With CHGNet 0.3.0 (machine-learned potential), we obtain for Ta$_{3}$VO$_{8}$ [#10] ((001) in-plane biaxial strain of +2%, no out-of-plane cell relaxation) a total energy per atom referenced to zero strain of 8.905 meV atom⁻¹ and an average in-plane stress (tensile positive) of 5.713 GPa. With DFT (PBE), we obtain for Cd$_{2}$BiTaO$_{6}$ [#148] ((0001) plane strained biaxially by -1%) a total energy per atom referenced to zero strain of 2.639 meV atom⁻¹ and an average in-plane stress (tensile positive) of -2.819 GPa. Calculations on W$_{2}$SiGe [#47] with PET-OMat-S (machine-learned potential) yield a Hill-averaged shear modulus G$_{H}$ of 57.77 GPa, a Young's modulus E in the Hill approximation of 157.9 GPa, a Hill-averaged Poisson ratio of 0.367, a longitudinal wave velocity of the polycrystalline aggregate of 4.641 km/s, a transverse elastic wave velocity in the polycrystal of 2.129 km/s and a Debye temperature (elastic) of 288.0 K. With DFT (PBEsol), we obtain for Co$_{2}$Al$_{3}$ [#166] a computed band gap E$_{g}$ of 0.0 eV. With PET-OMat-S (machine-learned potential), we obtain for Ga$_{2}$PAs [#31] a Debye temperature (elastic) of 361.1 K. Calculations on La$_{12}$Ni$_{6}$Cd [#204] with DFT (PBE) yield a heat of formation of -0.3 eV/atom. With DFT (PBEsol), we obtain for Cr3TaCN3 [P3m1] (+1.6% uniaxial strain along [0001]) a lowest zone-center optical phonon frequency (negative if imaginary) of 144.3 1/cm. With B3LYP, we obtain for ScGaN2 [R-3m] a computed band gap E$_{g}$ of 3.1 eV. With PBE+D3(BJ), we obtain for TaWSSe$_{3}$ [#156] ((0001) plane strained biaxially by +1.5%) an a-axis length of 3.374 Å, a length of lattice vector c of 12.46 Å, a density of 8.565 g/cc, an average distance from each atom to its closest neighbor of 2.532 Å, a shortest Se–X distance (X in the first shell) of 2.553 Å and a longest center-to-vertex distance in the Se coordination polyhedron of 2.599 Å. Calculations on Mg$_{2}$TlCd [#216] with DFT (PBEsol) yield a computed band gap E$_{g}$ of 0.0 eV. Calculations on rock-salt lanthanum nitride [#225] (uniaxial [001] strain of -2.4%) with MACE-MPA-0 (machine-learned potential) yield a total energy per atom referenced to zero strain of 5.131 meV atom⁻¹ and a uniaxial normal stress (compression negative) of -3.829 GPa. With DFT (PBE), we obtain for B$_{4}$NAs$_{3}$ [#25] (remark: doubtful: the gap is so narrow that the bands may be crossed or inverted) a computed band gap E$_{g}$ of 0.1 eV.